Computed values

According to PBEsol, randomly placed W vacancies in WSi2 (I4/mmm) (5.8 per 100 lattice sites, or 17% of the W sites) has a minimum W–W nearest-neighbor distance of 3.12 Å, a closest W···Si contact of 2.51 Å and a minimum Si–Si nearest-neighbor distance of 2.34 Å.

According to PBEsol, randomly distributed Al_W substitutional defects in Al₅W (P6₃22, #182) (concentration 38% on the tungsten sublattice, 6.2 per 100 sites overall) has a minimum W–W nearest-neighbor distance of 4.82 Å, a closest W···Al contact of 2.71 Å and a minimum Al–Al nearest-neighbor distance of 2.69 Å.